DFT results

Q: What does LC-ωPBE-D3(BJ)/SMD//B3LYP-D4 give for the aqueous oxidation of the Ge-Ge bond of Ge(SiH3)2(OH)-GeH3 (a cluster model of SiGe) by H2O2 (3 further explicit waters, etchant at 1 mol/L, one-step oxidation) (remark: this method missed its lab check; the change with temperature is unreliable; B3LYP-D4 and ωB97M-V disagree, so the saddle may be misplaced; ωB97M-V's barriers for Ge and SiGe are far above those from measured etch rates)?
A: The log10 of the Eyring rate per bond in s⁻¹ (80 °C, 1 mol/L of etchant) is -17.3.

Q: What does PBE0-D3(BJ)//ωB97X-D3(BJ) give for the gas-phase dissociative ionization e⁻ + ReOBr → ReBr + O⁺ + 2 e⁻ (remark: not checked against measurements; includes a large, rough spin-orbit shift; a ground state's spin is unsure)?
A: The thermochemical threshold energy at 0 K is 20.38 eV.

Task: estimate the r²SCAN on r²SCAN+rVV10 geometries result for a Ru atom (in O3Ru; bonded to 3 O, and to Ge of the surface) of reacted RuO4 (split into O3Ru (on Ge and Si) and O (on Si)) on H-terminated Si₀.₅Ge₀.₅(100)-(2×1) (one H per dimer atom) (adsorbate coverage of 0.82 per nm²) (remark: one random arrangement of the alloy; other products may be lower; less sure, as electrons probably drifted into a level that the hole pulls down).
Answer: Bader charge of Ru (with the core hole, counting its charge) 1.05 e and adsorbate's gain of Bader electrons with the core hole (which overstates the charge transfer) 0.96

Task: estimate the binary-encounter-Bethe (BEB) theory on Hartree-Fock orbitals with an ωB97M-V threshold result for gaseous GaH3(NCMe) (name: (acetonitrile)trihydridogallium) (remark: not checked against measurements).
Answer: total electron-impact ionization cross section at 10 eV 0.0879 Å², total electron-impact ionization cross section at 12 eV 0.814 Å², total electron-impact ionization cross section at 15 eV 1.91 Å², total electron-impact ionization cross section at 20 eV 4.00 Å², total electron-impact ionization cross section at 30 eV 7.16 Å² and total electron-impact ionization cross section at 50 eV 9.74 Å²